Calculated properties

Crystal & Space group & System & Functional & Result \\
\hline
tetragonal Al$_{2}$GaScN$_{4}$ & P4/mmm, #123 & - & PET-OMat-S (machine-learned potential) & incompressibility 214 GPa \\
monoclinic InScSiGeO$_{7}$ & C2, #5 & C2-type order, 100% pairs of dissimilar atoms & PBE & ΔE relative to the P1 configuration 0.651 meV atom⁻¹ \\